Q: What does PBE+D3 give for ScCo2 (Fd-3m)?
A: The spin moment per Sc atom is 0.20 Bohr magnetons and the spin moment per Co atom is 1.00 Bohr magnetons.